the ZrW2(110)/ZnSnF6(01-12) interface was studied in r²SCAN+rVV10, where its minimum atom–atom distance between film and substrate equals 2.05 angstrom and its interfacial dipole equals -2.28 eV.
Pm-3m LaZn(100) on F-43m TiNiSn(100) was studied in r²SCAN+rVV10, where its minimum atom–atom distance between film and substrate equals 2.33 angstrom and its interfacial dipole equals 0.09 eV.